With r2SCAN+rVV10, we obtain for S3 Sb4 in R-3m an αs (opaque sample) of 51 %, a luminous transmittance of a 10 nm thick film of 15 %, a width of the photon-energy range with hyperbolic dispersion of 0.00 eV and an avg. Im ε_inter for λ from 800 to 2500 nm of 10.
With r2SCAN+rVV10, we obtain for the strontium europium gold antimonide SrEuAu2Sb2 in P-3m1 an αs (opaque sample) of 55 %, a luminous transmittance of a 10 nm thick film of 19 %, a width of the photon-energy range with hyperbolic dispersion of 0.00 eV and an avg. Im ε_inter for λ from 800 to 2500 nm of 11.
With r²SCAN, we obtain for Ag4TeSe in Amm2 an αs (opaque sample) of 65 %, a luminous transmittance of a 10 nm thick film of 47 %, a width of the photon-energy range with hyperbolic dispersion of 0.00 eV and an avg. Im ε_inter for λ from 800 to 2500 nm of 7.1.
With r²SCAN, we obtain for the titanium molybdenum arsenide TiMoAs4 in Cm an αs (opaque sample) of 49 %, a luminous transmittance of a 10 nm thick film of 18 %, a width of the photon-energy range with hyperbolic dispersion of 0.00 eV and an avg. Im ε_inter for λ from 800 to 2500 nm of 18.